At the r2SCAN-D4//ωB97X-D3(BJ) level, the gas-phase dissociative ionization e⁻ + Ge(SiMe3)Cl3 → Ge(SiMe3)Cl2⁺ + Cl + 2 e⁻ (remark: not checked against measurements) shows a thermochemical threshold at 0 K of 10.85 eV. At the RPBE level, TaMoN (tantalum molybdenum nitride) [P4/nmm, no. 129] (remark: not checked against measurements; the lattice has imaginary phonons at 295 K in one or more functionals) shows an areal ballistic conductance for transport normal to the (001) plane of 0.215 ×10¹⁵ S/m², an areal ballistic conductance for transport normal to the (100) plane of 0.735 ×10¹⁵ S/m², an areal ballistic conductance for transport normal to the (110) plane of 0.643 ×10¹⁵ S/m², an areal ballistic conductance for transport normal to the (101) plane of 0.686 ×10¹⁵ S/m², an areal ballistic conductance for transport normal to the (111) plane of 0.625 ×10¹⁵ S/m² and a ballistic conductance per area, mean over all planes of 0.565 ×10¹⁵ S/m². At the r2SCAN+rVV10 level, monoclinic (P21/c) ZrO2 with Nd on 6.25% of the cation sites and compensating vacancies on 1.56% of the O sites (clamped to the polar phase's (001) plane at +2% biaxial strain, in its own lowest orientation, one quasi-random Zr30Nd2O63 cell) shows an average Bader charge per Nd atom of 2.20 e, an average Bader charge per Zr atom of 2.68 e and an average Bader charge per O atom of -1.35 e. At the r2SCAN+rVV10 level, the reaction H(g) + SiH3* → SiH2* + H2(g) (abstraction by a radical) at a surface C atom on otherwise H-terminated 4H-SiC(000-1) (hydrogen attached to an adjacent carbon atom, in-plane cell area 0.98 nm²) (remark: this method missed its lab check on barriers; the saddle may be that of another motion) shows an intrinsic activation energy (adsorbed state to transition state) of 0.02 eV, a ΔE‡ relative to separated reactants of -0.08 eV, an activation barrier for the reverse reaction, starting from the adsorbed products of 0.69 eV and an overall energy barrier including desorption (largest rise from any state to a subsequent one) of 0.05 eV.